Computed values

When Y5AsTe5 (C2/m) is calculated with r2SCAN+rVV10, the stiffness matrix element C<sub>44</sub> is 23.2 GPa, the stiffness matrix element C<sub>55</sub> is 47.2 GPa, the stiffness matrix element C<sub>66</sub> is 23.4 GPa, the stiffness matrix element C<sub>15</sub> is -18.5 GPa, the stiffness matrix element C<sub>25</sub> is 1.1 GPa and the stiffness matrix element C<sub>35</sub> is 15.4 GPa.